## Pb2ZnS3 [No. 71], on the lattice of Pb2CdS3
DFT (PBEsol) results
remark: doubtful: the gap is so narrow that the bands may be crossed or inverted
calculated minimum direct energy gap: 0.948 eV

## Cs2Bi2O5 [No. 1], -0.75% uniaxial strain along [100]
evGW0@r2SCAN results
calculated minimum direct energy gap: 3.262 eV